Simulation summary

(2×1)-reconstructed Si$_{0.5}$Ge$_{0.5}$(100) surface with one H bonded to each dimer atom and 4.9 HCl per nm² added afterward, recoil ejection of Cl from the surface, kick along the outward normal to the Cl atom, which has 1 Cl-Si bond to the surface and is outermost, 1.22 nm² cell at 0 K, one trajectory after a recoil of 4.294 eV, the departing fragment being the kicked atoms with any ligands that hung on them, less any that have broken away by r2SCAN molecular dynamics -> kinetic energy of the departing fragment along the surface normal at t = 10.64 fs 3.69 eV, kinetic energy of the departing fragment along the surface normal at t = 23.37 fs 2.48 eV, kinetic energy of the departing fragment along the surface normal at t = 38.77 fs 1.23 eV, kinetic energy of the departing fragment along the surface normal at t = 80.57 fs 0.05 eV, kinetic energy of the departing fragment along the surface normal at t = 131.17 fs 0.02 eV
reconstructed clean m-HfO$_{2}$(001) surface, recoil ejection of Hf from the surface, kick along the outward normal to the Hf atom, which has 5 Hf-O bonds to the surface and lies 0.92 Å below the highest atom, 1.06 nm² cell at 0 K, one trajectory after a recoil of 15.09 eV, the departing fragment being the kicked atoms with any ligands that hung on them, less any that have broken away by r2SCAN molecular dynamics (remark: may be off, as the trajectory didn't conserve energy well) -> kinetic energy of the departing fragment along the surface normal at t = 14.41 fs 12.95 eV, kinetic energy of the departing fragment along the surface normal at t = 26.91 fs 10.65 eV, kinetic energy of the departing fragment along the surface normal at t = 43.64 fs 8.41 eV, kinetic energy of the departing fragment along the surface normal at t = 61.62 fs 6.80 eV, kinetic energy of the departing fragment along the surface normal at t = 79.62 fs 4.55 eV, kinetic energy of the departing fragment along the surface normal at t = 104.89 fs 3.19 eV